Simulation summary

## a-InGaZnO$_{4}$, Zn atom (neighbours O at 1.99, 1.99 and 2.00 Å; H at 1.59 Å; nearest metal Zn at 2.69 Å; 1.59 Å from the defect) at an O vacancy holding two H (charge 0; as two H on metals; the missing O was bonded to 1 Ga and 3 Zn; nearest metals Zn at 1.7 Å, Zn at 1.9 Å, Zn at 2.5 Å, Ga at 3.1 Å and In at 3.4 Å)
HSE06 ΔSCF on r2SCAN geometries results
remark: not checked against measurements; a learned potential made the glass
Zn 2p core-level binding energy shift relative to the Zn average in the defect-free film: 0.18 eV

## amorphous In-Zn-O with In:Zn = 1:3, nearest metal to an H on metal at an O vacancy holding one H (charge +1)
HSE06 ΔSCF on r2SCAN geometries results
remark: not checked against measurements; a learned potential made the glass; without the cell's charged background, about 0.2 eV higher per unit of positive charge; some sites aren't minima in HSE06; some sites include a lasting rearrangement of the glass
Zn 2p core-level shift (CLS) averaged over 12 Zn sites and referenced to the mean Zn binding energy in the defect-free film: 0.38 eV
lowest Zn 2p binding energy shift among 12 Zn sites with respect to the Zn average in the defect-free film: 0.08 eV
highest Zn 2p core-level shift among 12 Zn sites, relative to the mean Zn 2p binding energy of the defect-free film: 1.07 eV

## amorphous oxide with a metal composition of In:Ga:Zn = 4:2:3, Zn atom (with a share of the trapped electrons; neighbours O at 1.94, 2.11 and 2.11 Å; nearest metal Ga at 2.46 Å; 4.82 Å from the defect) at interstitial H (charge -1; as a hydroxyl; nearest metals In at 2.3 Å, In at 2.5 Å, Zn at 2.5 Å, In at 2.6 Å and In at 2.8 Å)
r2SCAN ΔSCF results
remark: not checked against measurements; a learned potential made the glass; metals trap two of the electrons, and in HSE06 such forms are almost never as stable as charge +1; without the cell's charged background, about 0.2 eV higher per unit of positive charge
Zn 2p core-level binding energy shift relative to the Zn average in the defect-free film: 0.36 eV

## amorphous oxide with a metal composition of In:Ga:Zn = 2:1:2, Zn atom (neighbours O at 1.97, 1.97, 1.98 and 2.16 Å; nearest metal Ga at 2.69 Å; 2.2 Å from the defect) at an O vacancy (charge +2; the missing O was bonded to 1 Ga and 3 Zn; nearest metals Ga at 1.8 Å, Zn at 2.0 Å, Zn at 2.2 Å, Zn at 2.7 Å and In at 3.6 Å)
LAK ΔSCF on r2SCAN geometries results
remark: not checked against measurements; a learned potential made the glass; without the cell's charged background, about 0.2 eV higher per unit of positive charge
Zn 2p core-level binding energy shift relative to the Zn average in the defect-free film: 0.50 eV

## amorphous In-Zn oxide (In:Zn = 1:2), Zn atom (neighbours O at 1.95, 1.99 and 2.18 Å; H at 1.55 Å; nearest metal Zn at 2.73 Å; 1.55 Å from the defect) at interstitial H (charge -1; as H on metal; nearest metals Zn at 1.5 Å, In at 2.2 Å, Zn at 2.5 Å, In at 2.6 Å and Zn at 2.8 Å)
HSE06 ΔSCF on r2SCAN geometries results
remark: not checked against measurements; a learned potential made the glass; usually not the lowest form at this charge; includes a lasting rearrangement of the glass; without the cell's charged background, about 0.2 eV higher per unit of positive charge
Zn 2p core-level binding energy shift relative to the Zn average in the defect-free film: 0.24 eV

## amorphous Ga-Zn-O with Ga:Zn = 1:2, Zn atom (neighbours O at 2.00, 2.02, 2.12, 2.16 and 2.17 Å; nearest metal Zn at 2.82 Å), defect-free, quenched sample 2
r2SCAN ΔSCF results
remark: not checked against measurements; a learned potential made the glass
Zn 2p core-level binding energy shift relative to the Zn average in the defect-free film: 0.01 eV

## amorphous oxide with a metal composition of In:Ga:Zn = 3:1:1, Zn atom (neighbours O at 1.89, 1.93, 2.05 and 2.19 Å; nearest metal In at 3.12 Å; 2.07 Å from the defect) at an O vacancy (charge +2; the missing O was bonded to 2 In, 1 Ga and 1 Zn; nearest metals Zn at 2.1 Å, In at 2.4 Å, Ga at 2.5 Å, In at 2.7 Å and Zn at 3.3 Å)
r2SCAN ΔSCF results
remark: not checked against measurements; a learned potential made the glass; includes a lasting rearrangement of the glass; without the cell's charged background, about 0.2 eV higher per unit of positive charge
Zn 2p core-level binding energy shift relative to the Zn average in the defect-free film: 0.41 eV

## B4 zinc monoxide, S–Li complex (S$_{O}$–Li$_{Zn}$), charge -1, atom: Zn with 3 O at 1.97 to 1.98 Å and 1 S at 2.23 Å, 2.2 Å from the defect
r2SCAN ΔSCF results
remark: such values missed their lab check, which had only other elements
change in zinc 2p binding energy from its perfect-crystal value: -0.34 eV
initial-state Zn 2p binding-energy shift with respect to the pristine crystal: -0.01 eV
final-state term of the Zn 2p CLS (referenced to the defect-free bulk): -0.33 eV

## amorphous oxide with a metal composition of In:Ga:Zn = 5:1:6, random atom, defect-free
HSE06 ΔSCF on r2SCAN geometries results
remark: not checked against measurements; a learned potential made the glass
site-averaged Zn 2p CLS in 5-fold oxygen coordination (3 sites, site BE minus mean Zn BE in the defect-free film): -0.10 eV

## amorphous In-Zn-O with In:Zn = 1:5, Zn atom (with a share of the trapped electrons; neighbours O at 1.94, 1.98 and 2.06 Å; nearest metal In at 2.85 Å; 4.37 Å from the defect) at interstitial H (charge -1; as a hydroxyl; nearest metals Zn at 2.3 Å, Zn at 2.4 Å, Zn at 2.4 Å, Zn at 2.5 Å and In at 2.8 Å)
HSE06 ΔSCF on r2SCAN geometries results
remark: not checked against measurements; a learned potential made the glass; it may ionize in a larger cell; metals trap two of the electrons, and in HSE06 such forms are almost never as stable as charge +1; without the cell's charged background, about 0.2 eV higher per unit of positive charge
Zn 2p core-level binding energy shift relative to the Zn average in the defect-free film: -0.16 eV

## amorphous Al$_{2}$O$_{3}$ on an amorphous InGaZnO$_{4}$ substrate, Zn atom (bonded to 4 O at 1.91 to 2.10 Å; 1.8 Å into the amorphous InGaZnO4 from the interface) in a stack
PBEsol ΔSCF on HSE06 geometries results
remark: atoms' shifts narrowly missed their lab check; one small model of the interface
core-level shift (CLS) of Zn 2p from its mean binding energy at interior sites of the amorphous InGaZnO$_{4}$: 0.25 eV
initial-state (IS) term of the Zn 2p core-level shift (CLS) with the mean line inside the amorphous InGaZnO$_{4}$ taken as zero: 0.10 eV
final-state contribution to the Zn 2p core-level shift relative to the mean line inside the amorphous InGaZnO$_{4}$: 0.15 eV

## α-Al2O3 (R-3c), Zn on Al's site next to a vacancy of O, charge -1, atom: Zn with 4 O at 2.03 to 2.35 Å and 2 Al at 2.58 to 2.61 Å, part of the defect
r2SCAN ΔSCF results
remark: such values missed their lab check, which had only other elements
ΔE$_{B}$(Zn 2p) relative to Zn_Al (q = -1): 0.34 eV
initial-state Zn 2p binding-energy shift with respect to the Zn_Al defect with charge -1: 1.18 eV
final-state contribution to the Zn 2p core-level shift relative to Zn on the Al site in charge state -1: -0.84 eV

## amorphous In-Ga-Zn oxide (In:Ga:Zn = 1:3:2), Zn atom (with a share of the trapped electrons; neighbours O at 1.99, 2.08 and 2.16 Å; nearest metal Ga at 2.52 Å; 1.64 Å from the defect) at an O vacancy (charge 0; the missing O was bonded to 1 In, 1 Ga and 1 Zn; nearest metals Ga at 1.4 Å, Zn at 1.6 Å, In at 2.4 Å, Ga at 3.1 Å and In at 3.4 Å)
LAK ΔSCF on r2SCAN geometries results
remark: not checked against measurements; a learned potential made the glass
Zn 2p core-level binding energy shift relative to the Zn average in the defect-free film: -0.16 eV

## amorphous oxide with a metal composition of In:Ga:Zn = 1:1:2, Zn atom (neighbours O at 1.86, 1.90 and 1.96 Å; nearest metal Zn at 2.72 Å; 2.11 Å from the defect) at an O vacancy (charge +2; the missing O was bonded to 2 In and 2 Zn; nearest metals Zn at 2.1 Å, In at 2.1 Å, In at 2.5 Å, Zn at 2.7 Å and Zn at 3.3 Å)
LAK ΔSCF on r2SCAN geometries results
remark: not checked against measurements; a learned potential made the glass; without the cell's charged background, about 0.2 eV higher per unit of positive charge
Zn 2p core-level binding energy shift relative to the Zn average in the defect-free film: 0.95 eV

## amorphous oxide with a metal composition of In:Ga:Zn = 2:3:1, Zn atom (neighbours O at 1.99, 2.00, 2.06, 2.19 and 2.22 Å; nearest metal Zn at 2.76 Å), defect-free, quenched sample 2
HSE06 ΔSCF on r2SCAN geometries results
remark: not checked against measurements; a learned potential made the glass
Zn 2p core-level binding energy shift relative to the Zn average in the defect-free film: -0.06 eV

## amorphous oxide with a metal composition of In:Ga:Zn = 2:1:3, Zn atom (with a share of the trapped electrons; neighbours O at 2.04, 2.04 and 2.07 Å; nearest metal Zn at 2.43 Å; 3.61 Å from the defect) at interstitial H (charge -1; as a hydroxyl; nearest metals Zn at 2.3 Å, Zn at 2.4 Å, Zn at 2.5 Å, In at 2.5 Å and Zn at 2.7 Å)
r2SCAN ΔSCF results
remark: not checked against measurements; a learned potential made the glass; it may ionize in a larger cell; metals trap two of the electrons, and in HSE06 such forms are almost never as stable as charge +1; includes a lasting rearrangement of the glass; without the cell's charged background, about 0.2 eV higher per unit of positive charge
Zn 2p core-level binding energy shift relative to the Zn average in the defect-free film: -0.40 eV